* hydroxyl-covered wurtzite-type ZnO(0001) bearing 5.6 bridge-bonded OH groups per square nanometer, surface Zn atom (bonded to 4 O; 1.3 Å below the adsorbate-free surface's top heavy atom; one of 2 alike) beside intact adsorbed BF3, coverage 0.92 per nm²: r²SCAN ΔSCF on r²SCAN+rVV10 geometries (remark: its lab check passed, but had no case like this; the slab has an unscreened polarization field; the slab's own field lowers the top's lines by roughly 0.2 eV against the substrate's; a bond of the surface opens) ΔBE(Zn 2p3/2) vs. the substrate peak 0.37 eV, initial-state contribution to the Zn 2p3/2 core-level shift relative to the substrate peak 0.11 eV
* aqueous cleavage of the Si-O bond of Si(OH)3-OH by water (helped by acetic acid), 3 further explicit waters, etchant at 1 mol/L, associative path: ωB97M-V/SMD//B3LYP-D4 (remark: this method missed its lab check) reactant complex (RC) electronic energy relative to infinitely separated reactants -45.8 kJ mol⁻¹, electronic energy of the first transition state (Si–O bond formation with 2 hydrogen transfers) with respect to the isolated reactants 22.3 kJ mol⁻¹, relative electronic energy of the adduct intermediate (separated reactants set to zero) -14.5 kJ mol⁻¹, electronic energy of the second saddle point (Si-O breaking) relative to the separated-reactant asymptote -8.6 kJ mol⁻¹, Eel(product complex) − Eel(separated reactants) -45.3 kJ mol⁻¹
* ordered Hf0.5Zr0.5O2 in Pc, O-site N paired with Zr-site Y (NO–YZr), polar orthorhombic phase, Hf and Zr in alternate (001) planes, charge +2, on the O site with 2 Hf at 2.04 to 2.13 Å and 1 Zr at 2.17 Å, atom: Y with 7 O at 2.14 to 2.98 Å, part of the defect: HSE06 ΔSCF on r²SCAN geometries (remark: such values missed their lab check, which had only other elements) Y 3d core-level binding energy shift relative to substitutional Y on the Hf site in charge state -1 0.77 eV
* surface-bound Al(CH3CH(CH2)CH3)2 on RuAl (110), Al/Ru-terminated: RPBE//rev-vdW-DF2 (remark: the same calculation in rev-vdW-DF2 missed its lab check) E_f [reference phases: Al(s), CH4(g), H2(g)] 5.69 eV
* beta-gallium sesquioxide in C2/m, Ga-site Fe paired with Ga-site Mg (FeGa–MgGa), charge -1, spin 5/2, on the Ga site with 6 O at a mean 2.00 Å and the Ga site with 6 O at a mean 2.00 Å, about C1 symmetry, nucleus: Mg with 6 O at 2.00 to 2.14 Å, part of the defect, 3.01 Å from the atom with the most spin: PBEsol on HSE06 geometries ²⁵Mg quadrupolar coupling constant CQ 3.89 MHz, site spin magnetisation (Voronoi-cell integration) 0.004 electrons
* diffusion of subsurface B toward the Al/Co-terminated CoAl(110) surface, 1.5 B atoms/nm², from its most stable site up to 2.15 Å deep to that on the surface: r²SCAN+rVV10 + harmonic transition-state theory on rescaled rev-vdW-DF2 geometries and vibrations (remark: not checked against measurements; the slab may have a lower magnetic state; run without spin, though it may be magnetic; a host atom moved far off its site) log10 k (k in s⁻¹) at 200 °C -0.3, log10 k (k in s⁻¹) at 300 °C 2.0, log10 k (k in s⁻¹) at 400 °C 3.6
* cubic carbon in Fd-3m, substitutional I (IC), charge +2, 1 unpaired electron: DFT (r2SCAN) minimum principal value of the onsite force-constant tensor Φii of the iodine atom 41.7 eV/Å², on-site IFC of I (intermediate axis) 51.8 eV/Å², on-site force constant of I along the stiffest direction 52.5 eV/Å²
* RuSi in Pm-3m, In migration by the vacancy mechanism, on Ru's site, paired with a vacancy of Ru: DFT (r2SCAN) (remark: not checked against measurements; activation energies built on it missed their lab check) 3D migration barrier 3.46 eV, highest saddle-point energy for solute jumps, relative to the most stable solute–vacancy pair 3.46 eV
* InAlP2 in P-4m2, Li on Al's site: r²SCAN with HSE06 band edges + a polaron self-interaction correction (remark: may be too deep) (-/2-) charge transition level above the VBM 0.66 eV, (-/2-) charge transition level below the CBM 1.61 eV
* gas-phase dissociation PtCl2(tmeda)⁺ → PtCl(tmeda)⁺ + Cl, tmeda: tetramethylethylenediamine: ωB97M-V//ωB97X-D3(BJ) (remark: not checked against measurements) energy of dissociation at 0 K 2.26 eV
* zinc blende Si0.5Ge0.5 in F-43m, Ge-site Sn paired with a F interstitial defect (Sn_Ge–F_i), an ordered alloy, charge +1, C1 but nearly Cs symmetry, local vibrational mode: the 4th highest of 5 found about its light atoms, in a phonon gap: DFT (r2SCAN) (remark: its lab check passed, but had no case like this; the defect has a further local mode, which wasn't calculated) ω_harm 335 cm-1
* Al-substituted Pbca Hf0.5Zr0.5O2 (antipolar orthorhombic), Al/(all cations) = 12.5%, compensating O vacancy site fraction = 3.12%, clamped to the polar phase's (001) plane at 0% biaxial strain, in its own lowest orientation, one quasi-random Hf14Zr14Al4O62 cell: r²SCAN+rVV10 V/N_cation 32.73 Å3, in-plane film stress, averaged over the two in-plane directions (tensile > 0) 2.7 GPa
* reaction Rh(C2H4)2(acac)* → Rh(CH3C(O)CHC(CH2)O)(C2H4)2* + H* on Rh(111) precovered with 5.1 C2H5 per nm², 1.57 nm² cell, acac: acetylacetonate: rev-vdW-DF2 (remark: the barrier may be too high, as the path starts above the reactants' lowest state) stretched C-H bond length in the TS geometry (bond breaking) 1.62 Å, modulus of the imaginary harmonic frequency of the transition structure on a rigid slab 928 cm-1, net atomic Bader charges summed over the adsorbate in the transition state -0.13 e, ΔZPE‡ (forward) -0.16 eV
* O-vacancy defect near the HfO2(100) (orthorhombic)/SiO2 (amorphous) interface, 1.9 Å into the amorphous SiO2 from interface 1, at a site bonded to 2 Si: hybrid DFT (HSE06) (remark: one site in one model; a metastable level; the defect moves or rebonds away from this site; not converged with the cell's size; this method missed its lab check; includes rebonding) configuration coordinate displacement ΔQ for the +2/+1 transition 26.3 amu^½ Å
* amorphous In-Zn oxide (In:Zn = 2:1), O atom (bonded to 2 In and 2 Zn at 1.98 to 2.15 Å), defect-free, quenched sample 4: DFT (r2SCAN) (remark: such values missed their lab check; a learned potential made the glass) oxygen-17 quadrupolar coupling C_Q -1.76 MHz, quadrupolar asymmetry parameter ηQ 0.09
* amorphous Ga-Zn-O with Ga:Zn = 2:1, O atom (bonded to 2 Ga and 1 Zn; 3.89 Å from the defect) at interstitial H (charge +1; as a hydroxyl; nearest metals Ga at 2.3 Å, Ga at 2.6 Å, Ga at 2.7 Å, Ga at 3.1 Å and Ga at 3.3 Å): DFT (r2SCAN) (remark: such values missed their lab check; a learned potential made the glass; includes a lasting rearrangement of the glass; the sign means little, as η is near 1) oxygen-17 quadrupolar coupling C_Q -4.84 MHz, quadrupolar asymmetry parameter ηQ 0.96